amorphous In-Ga mixed oxide with a molar In-to-Ga ratio of 1:2, In atom (bonded to 6 O; 3.36 Å from the defect) at interstitial H (charge +1; as a hydroxyl; nearest metals Ga at 2.4 Å, Ga at 2.4 Å, Ga at 3.0 Å, Ga at 3.1 Å and In at 3.4 Å) | DFT (r2SCAN) (remark: not checked against measurements; a learned potential made the glass; without the cell's charged background, about 0.2 eV higher per unit of positive charge; with the core hole its sign may differ) | In 1s binding energy shift in the initial-state approximation, relative to the In mean in the pristine film -0.21 eV | initial-state In 1s core-level shift (CLS) from the same atom's binding energy in the pristine structure 0.06 eV
amorphous In-Zn oxide (In:Zn = 2:1), In atom (bonded to 5 O; to 6 O without the defect; 2.59 Å from the defect) at an O vacancy holding two H (charge +2; as one H on metal and a hydroxyl; the missing O was bonded to 2 In and 2 Zn; nearest metals Zn at 2.2 Å, In at 2.2 Å, Zn at 2.3 Å, In at 2.6 Å and In at 2.9 Å) | DFT (r2SCAN) (remark: not checked against measurements; a learned potential made the glass; includes a lasting rearrangement of the glass; without the cell's charged background, about 0.2 eV higher per unit of positive charge; with the core hole its sign may differ) | In 1s binding energy shift in the initial-state approximation, relative to the In mean in the pristine film 0.09 eV | initial-state In 1s core-level shift (CLS) from the same atom's binding energy in the pristine structure 0.25 eV
amorphous oxide with a metal composition of In:Ga:Zn = 10:1:1, In atom (with a share of the trapped electrons; neighbours O at 2.09, 2.12, 2.12 and 2.20 Å; nearest metal Ga at 2.81 Å; 2.05 Å from the defect) at an O vacancy with one H 2.5 Å away (charge -1; as H on metal; the missing O was bonded to 3 In and 1 Ga; the metals nearest to the vacant site are Ga at 1.6 Å, In at 2.1 Å, In at 2.2 Å, In at 2.4 Å and In at 3.6 Å) | DFT (r2SCAN) (remark: not checked against measurements; a learned potential made the glass; the structure isn't a minimum in HSE06; metals trap two of the electrons, and in HSE06 such forms are almost never as stable as charge +1; without the cell's charged background, about 0.2 eV higher per unit of positive charge; with the core hole its sign may differ) | In 1s binding energy shift in the initial-state approximation, relative to the In mean in the pristine film 0.20 eV | initial-state In 1s core-level shift (CLS) from the same atom's binding energy in the pristine structure -0.03 eV
amorphous In-Zn oxide (In:Zn = 1:2), In atom (neighbours O at 2.09, 2.17, 2.17, 2.17 and 2.39 Å; H at 1.92 Å; nearest metal Zn at 2.86 Å; 1.92 Å from the defect) at interstitial H (charge -1; as H on metal; nearest metals In at 1.9 Å, In at 2.0 Å, Zn at 2.8 Å, In at 2.9 Å and Zn at 3.1 Å) | DFT (r2SCAN) (remark: not checked against measurements; a learned potential made the glass; usually not the lowest form at this charge; without the cell's charged background, about 0.2 eV higher per unit of positive charge; with the core hole its sign may differ) | In 1s binding energy shift in the initial-state approximation, relative to the In mean in the pristine film -0.16 eV | initial-state In 1s core-level shift (CLS) from the same atom's binding energy in the pristine structure -0.14 eV
amorphous In-Zn oxide (In:Zn = 5:1), In atom (bonded to 6 O; 3.89 Å from the defect) at an O vacancy holding one H (charge -1; as H on metal; the missing O was bonded to 3 In; nearest metals In at 1.8 Å, In at 2.1 Å, In at 2.4 Å, In at 3.4 Å and In at 3.6 Å) | DFT (r2SCAN) (remark: not checked against measurements; a learned potential made the glass; it may ionize in a larger cell; metals trap two of the electrons, and in HSE06 such forms are almost never as stable as charge +1; without the cell's charged background, about 0.2 eV higher per unit of positive charge; with the core hole its sign may differ) | In 1s binding energy shift in the initial-state approximation, relative to the In mean in the pristine film -0.62 eV | initial-state In 1s core-level shift (CLS) from the same atom's binding energy in the pristine structure 0.04 eV
amorphous oxide with a metal composition of In:Ga:Zn = 3:2:1, In atom (bonded to 5 O; to 6 O without the defect; 3.85 Å from the defect) at interstitial H (charge +1; as a hydroxyl; nearest metals Ga at 2.3 Å, Zn at 2.5 Å, Ga at 2.7 Å, In at 2.7 Å and Ga at 3.0 Å) | DFT (r2SCAN) (remark: not checked against measurements; a learned potential made the glass; without the cell's charged background, about 0.2 eV higher per unit of positive charge; with the core hole its sign may differ) | In 1s binding energy shift in the initial-state approximation, relative to the In mean in the pristine film 0.02 eV | initial-state In 1s core-level shift (CLS) from the same atom's binding energy in the pristine structure 0.12 eV
amorphous oxide with a metal composition of In:Ga:Zn = 5:1:6, In atom (bonded to 6 O; 2.89 Å from the defect) at two interstitial H from a split H2 (charge 0; as one H on metal and a hydroxyl; the metals nearest to either H are Zn at 1.7 Å, Zn at 1.8 Å, In at 2.7 Å, Zn at 2.7 Å and Zn at 2.7 Å) | DFT (r2SCAN) (remark: not checked against measurements; a learned potential made the glass; with the core hole its sign may differ) | In 1s binding energy shift in the initial-state approximation, relative to the In mean in the pristine film -0.22 eV | initial-state In 1s core-level shift (CLS) from the same atom's binding energy in the pristine structure 0.31 eV
amorphous oxide with a metal composition of In:Ga:Zn = 1:4:1, In atom (bonded to 5 O and 1 H; to 6 O without the defect; 2.04 Å from the defect) at an O vacancy holding two H (charge +2; as one H on metal and a hydroxyl; the missing O was bonded to 1 In, 1 Ga and 1 Zn; nearest metals Ga at 2.0 Å, In at 2.2 Å, Zn at 2.2 Å, Ga at 3.2 Å and Ga at 3.8 Å) | DFT (r2SCAN) (remark: not checked against measurements; a learned potential made the glass; without the cell's charged background, about 0.2 eV higher per unit of positive charge; with the core hole its sign may differ) | In 1s binding energy shift in the initial-state approximation, relative to the In mean in the pristine film 0.64 eV | initial-state In 1s core-level shift (CLS) from the same atom's binding energy in the pristine structure 0.63 eV
amorphous oxide with a metal composition of In:Ga:Zn = 2:3:1, In atom (neighbours O at 2.13, 2.14, 2.14, 2.21 and 2.21 Å; H at 1.92 Å; nearest metal Ga at 3.17 Å; 1.92 Å from the defect) at interstitial H (charge -1; as H on metal; nearest metals In at 1.9 Å, In at 1.9 Å, In at 2.8 Å, Ga at 3.0 Å and Ga at 3.1 Å) | DFT (r2SCAN) (remark: not checked against measurements; a learned potential made the glass; usually not the lowest form at this charge; includes a lasting rearrangement of the glass; without the cell's charged background, about 0.2 eV higher per unit of positive charge; with the core hole its sign may differ) | In 1s binding energy shift in the initial-state approximation, relative to the In mean in the pristine film -0.49 eV | initial-state In 1s core-level shift (CLS) from the same atom's binding energy in the pristine structure -0.42 eV
amorphous In-Ga mixed oxide with a molar In-to-Ga ratio of 1:5, In atom (bonded to 6 O; 3.76 Å from the defect) at an O vacancy (charge +2; the missing O was bonded to 1 In and 2 Ga; nearest metals Ga at 2.1 Å, In at 2.3 Å, Ga at 3.1 Å, Ga at 3.5 Å and In at 3.6 Å) | DFT (r2SCAN) (remark: not checked against measurements; a learned potential made the glass; without the cell's charged background, about 0.2 eV higher per unit of positive charge; with the core hole its sign may differ) | In 1s binding energy shift in the initial-state approximation, relative to the In mean in the pristine film 0.63 eV | initial-state In 1s core-level shift (CLS) from the same atom's binding energy in the pristine structure 0.46 eV
amorphous In-Ga oxide (In:Ga = 3:1), In atom (bonded to 6 O; 3.52 Å from the defect) at an O vacancy holding one H (charge +1; as H on metal; the missing O was bonded to 4 In; nearest metals In at 2.2 Å, In at 2.4 Å, In at 2.6 Å, In at 2.7 Å and Ga at 2.9 Å) | DFT (r2SCAN) (remark: not checked against measurements; a learned potential made the glass; without the cell's charged background, about 0.2 eV higher per unit of positive charge; with the core hole its sign may differ) | In 1s binding energy shift in the initial-state approximation, relative to the In mean in the pristine film 0.09 eV | initial-state In 1s core-level shift (CLS) from the same atom's binding energy in the pristine structure 0.06 eV
glassy In2O3, In atom (bonded to 5 O; 3.06 Å from the defect) at an O vacancy with one H 2.6 Å away (charge -1; as H on metal; the missing O was bonded to 4 In; the metals nearest to the vacant site are In at 1.8 Å, In at 2.1 Å, In at 2.3 Å, In at 3.0 Å and In at 3.9 Å) | DFT (r2SCAN) (remark: not checked against measurements; a learned potential made the glass; it may ionize in a larger cell; metals trap two of the electrons, and in HSE06 such forms are almost never as stable as charge +1; without the cell's charged background, about 0.2 eV higher per unit of positive charge; with the core hole its sign may differ) | In 1s binding energy shift in the initial-state approximation, relative to the In mean in the pristine film 0.18 eV | initial-state In 1s core-level shift (CLS) from the same atom's binding energy in the pristine structure -0.05 eV
amorphous oxide with a metal composition of In:Ga:Zn = 3:1:1, In atom (bonded to 5 O; 3.77 Å from the defect) at an O vacancy with one H 2.1 Å away (charge -1; as H on metal; the missing O was bonded to 1 In and 3 Zn; the metals nearest to the vacant site are Zn at 1.6 Å, Zn at 1.9 Å, In at 2.0 Å, Zn at 2.7 Å and Zn at 3.3 Å) | DFT (r2SCAN) (remark: not checked against measurements; a learned potential made the glass; it may ionize in a larger cell; metals trap two of the electrons, and in HSE06 such forms are almost never as stable as charge +1; without the cell's charged background, about 0.2 eV higher per unit of positive charge; with the core hole its sign may differ) | In 1s binding energy shift in the initial-state approximation, relative to the In mean in the pristine film 0.18 eV | initial-state In 1s core-level shift (CLS) from the same atom's binding energy in the pristine structure 0.01 eV
amorphous In-Ga mixed oxide with a molar In-to-Ga ratio of 2:1, In atom (bonded to 6 O; 3.87 Å from the defect) at an O vacancy (charge +2; the missing O was bonded to 2 In and 1 Ga; nearest metals Ga at 2.0 Å, In at 2.3 Å, In at 2.6 Å, Ga at 2.9 Å and Ga at 3.7 Å) | DFT (r2SCAN) (remark: not checked against measurements; a learned potential made the glass; without the cell's charged background, about 0.2 eV higher per unit of positive charge; with the core hole its sign may differ) | In 1s binding energy shift in the initial-state approximation, relative to the In mean in the pristine film -0.18 eV | initial-state In 1s core-level shift (CLS) from the same atom's binding energy in the pristine structure 0.06 eV
amorphous oxide with a metal composition of In:Ga:Zn = 1:3:2, In atom (bonded to 6 O; 3.83 Å from the defect) at an O vacancy (charge +2; the missing O was bonded to 1 In and 2 Ga; nearest metals Ga at 2.4 Å, In at 2.5 Å, Ga at 2.5 Å, Zn at 2.9 Å and Zn at 3.3 Å) | DFT (r2SCAN) (remark: not checked against measurements; a learned potential made the glass; without the cell's charged background, about 0.2 eV higher per unit of positive charge; with the core hole its sign may differ) | In 1s binding energy shift in the initial-state approximation, relative to the In mean in the pristine film -0.26 eV | initial-state In 1s core-level shift (CLS) from the same atom's binding energy in the pristine structure -0.01 eV
amorphous oxide with a metal composition of In:Ga:Zn = 5:1:3, In atom (bonded to 6 O; 3.71 Å from the defect) at an O vacancy with one H 2.4 Å away (charge -1; as H on metal; the missing O was bonded to 2 In, 1 Ga and 1 Zn; the metals nearest to the vacant site are In at 1.5 Å, In at 1.8 Å, Zn at 2.6 Å, Ga at 2.9 Å and Zn at 3.7 Å) | DFT (r2SCAN) (remark: not checked against measurements; a learned potential made the glass; it may ionize in a larger cell; metals trap two of the electrons, and in HSE06 such forms are almost never as stable as charge +1; without the cell's charged background, about 0.2 eV higher per unit of positive charge; with the core hole its sign may differ) | In 1s binding energy shift in the initial-state approximation, relative to the In mean in the pristine film -0.26 eV | initial-state In 1s core-level shift (CLS) from the same atom's binding energy in the pristine structure 0.15 eV